First-principles data

According to r2SCAN meta-GGA, silver aluminum oxide (AgAl3O5) [C2/m, no. 12] has a volume per atom of 9.9 Å^3/atom.
At the a learned potential, on a structure that the potential relaxed and DFT didn't level, cadmium thallium bismuth arsenide (Cd4TlBiAs4) [P2/m, no. 10] shows a mean atomic volume of the structure optimised with a machine-learned potential and not with DFT of 24.86 Å^3/atom, a formation energy from a machine-learning potential on its own relaxed structure without DFT relaxation of -0.049 eV atom⁻¹ and a MLIP energy above competing phases (MLIP-relaxed structure, no DFT relaxation) of 54 meV atom⁻¹.
At the r2SCAN meta-GGA level, tantalum boride (Ta3B) [P4_2/n, no. 86] shows a net spin moment of 0.00 μB per atom.
According to r2SCAN meta-GGA, Ge3WN6 [P21] has a theoretical density of 5.67 g/cm³, a formation energy with respect to competing phases of 189 meV atom⁻¹ and a cohesive energy per atom of 4.90 eV atom⁻¹.
According to r2SCAN meta-GGA, ZrFe2Cu [P-4m2] (remark: the magnetic order is undecided) has a maximum local moment m_max of 3.11 μB, a magnetisation μ_0M of 0.80 T, a magnitude of the spin polarisation P at the Fermi energy of 9 % and an energy advantage of parallel spin alignment over the best alternative arrangement of 1 meV per magnetic atom.
At the r2SCAN meta-GGA level, the (001) surface of rubidium thorium titanium sulfide (RbThTiS4) [P4/nmm, no. 129] shows a surface energy of 0.11 J m-2.
According to r2SCAN meta-GGA, TaNb2O5 [R-3] has a formation energy of -2.71 eV atom⁻¹.
At the HSE06 hybrid DFT level, manganese technetium oxide (MnTcO3) [R3c, no. 161] shows a maximum local moment m_max of 4.13 μB, a magnetisation μ_0M of 0.00 T and an energy advantage of parallel spin alignment over the best alternative arrangement of -146 meV per magnetic atom.
At the HSE06 hybrid DFT level, Nb2MoO6 [Pna21] shows a maximum local moment m_max of 1.16 μB, a magnetisation μ_0M of 0.00 T and an energy advantage of parallel spin alignment over the best alternative arrangement of -22 meV per magnetic atom.
In the lab, FeSiO3 (orthopyroxene, Pbca) shows a density of 4 g/cm³ (298 K). According to r²SCAN+U, C2/c clinoferrosilite (ferrous metasilicate) has a theoretical density of 3.93 g/cm³ and a formation energy with respect to competing phases of 3 meV atom⁻¹.
At the r2SCAN meta-GGA level, Mo2TcNi3Si3 [Pnma] shows a bulk modulus B of 248 GPa.
According to HSE06 hybrid DFT, gadolinium tungsten oxide (Gd2W2O9) [P2_1/c, no. 14] has a calculated min. direct gap of 4.74 eV.